| crystal | space group | system | method | remark | static dielectric constant κ | observed |
|---|---|---|---|---|---|---|
| titanium dioxide | Fd-3m, cubic | +1.5% (001) biaxial strain | LDA | - | 6.9 | unstrained TiO2 (phase not stated): static permittivity 100 (typical value) |
| AlGaAs2 | P-4m2 | on the lattice of AlGaP2 | GGA-PBE | - | 12.0 | - |
| AgAsO2 | C2, monoclinic | ε_[001] = +1.5%, uniaxial | GGA-PBEsol | - | 9.1 | - |
| tungsten disulfide | P63/mmc, hexagonal | (0001) plane strained biaxially by +2.4%, remaining dimensions unchanged | PBE+D3(BJ) | - | 11.8 | - |
| tetragonal zirconium oxysulfide | P4/nmm, tetragonal | +1% (001) biaxial strain | LDA | doubtful | 21.3 | - |
| ordered Mg0.75Zn0.25O | Pm-3m, cubic | - | LDA | - | 12.4 | - |
| CdSbS2Br | C2/m, monoclinic | - | r²SCAN | - | 34.8 | - |
| LiCuBr2 | Pmn21, orthorhombic | constrained to the LiCuCl2 lattice | GGA-PBEsol | - | 10.4 | - |
| ScAlO3 | R3c | +1.5% biaxial strain in the (0001) plane | GGA-PBEsol | - | 16.6 | - |
| ordered AlP0.5As0.25Sb0.25 | Pm, monoclinic | - | GGA-PBE | doubtful | 11.7 | - |
| wurtzite gallium nitride | P63mc, hexagonal | (0001) plane strained biaxially by +4.5%, remaining dimensions unchanged | GGA-PBE | doubtful | 13.1 | unstrained GaN (wurtzite, P63mc): static permittivity 9 |
| ordered Mg0.5Zn0.5O | P4/mmm, tetragonal | - | GGA-PBEsol | - | 16.1 | - |
| Ga2AlP2As | P3m1, trigonal | at a pressure of 6 GPa | GGA-PBEsol | - | 11.8 | - |
| 4H-silicon carbide | - | - | GGA-PBEsol | - | 10.6 | static permittivity 10 (4H) |
| sodium bismuth titanate | R3, rhombohedral | ε_[0001] = +1.6%, uniaxial | r²SCAN | - | 72.8 | unstrained Bi0.5Na0.5TiO3 (alloy, rhombohedral perovskite, R3c): static permittivity 525 (ceramic, at 1 MHz) |
| Sc2InN3 | Immm, orthorhombic | ε_[100] = -2.4%, uniaxial | GGA-PBE | - | 48.4 | - |
| InGa2P3 | I-4m2, tetragonal | - | r²SCAN | - | 12.0 | - |
| SrCl2 | Pnnm | - | r²SCAN | - | 6.8 | SrCl2 (Fm-3m): static permittivity 9.19 (298 K) |
| elpasolite Cs2LiYCl6 | Fm-3m | +2% uniaxial strain along [110] | r²SCAN | - | 10.3 | - |
| ordered AlP0.75As0.25 | R3m, rhombohedral | - | GGA-PBE | - | 10.7 | - |
| TiCoBi | F-43m, cubic | - | GGA-PBEsol | - | 33.6 | - |
| LiZnAlF6 | P312, trigonal | - | GGA-PBEsol | - | 6.8 | - |
| GaAl2N3 | Immm, orthorhombic | ε_[100] = +0.8%, uniaxial | GGA-PBEsol | - | 26.2 | - |
| ordered Sc0.25Ga0.25Al0.5N | Pm, monoclinic | - | GGA-PBEsol | - | 10.6 | - |